Computed values

crystal  space group  system  functional  separation of the tin–oxygen neighbours most extended by the load at 0% applied tensile strain [Å]  separation of the tin–oxygen neighbours most extended by the load at 1% applied tensile strain [Å]  separation of the tin–oxygen neighbours most extended by the load at 2.5% applied tensile strain [Å]  separation of the tin–oxygen neighbours most extended by the load at 5% applied tensile strain [Å]  separation of the tin–oxygen neighbours most extended by the load at 5.6% applied tensile strain [Å]  separation of the tin–oxygen neighbours most extended by the load at 6.2% applied tensile strain [Å]
tetragonal tin oxide (SnO)  P4/nmm  litharge structure, in tension along [001], other stresses relaxed  r²SCAN+rVV10  2.219  2.220  2.220  2.220  2.221  2.221